Computed values

[r2SCAN+rVV10] PbMgSSe (P-6m2), Sb-on-S substitution (next to 6 Mg), 1/8 substitution: substitution energy = 3.32 eV
[r2SCAN meta-GGA] AgIrRu₆ (P4/mmm), Cu-on-Ag substitution, 1/4 substitution: substitution energy = -0.92 eV
[vdW-DF-cx] bixbyite In2O3 (Ia-3), Ni substituting for In (site 1 of 2), 1 in 16 (remark: doubtful: it includes the strain energy of another functional's geometry): substitution energy = 2.96 eV
[r2SCAN meta-GGA] GeTe2 (I-4), Al substituting for Ge, 1 in 10 (remark: doubtful: it includes the strain energy of another functional's geometry): substitution energy = -0.81 eV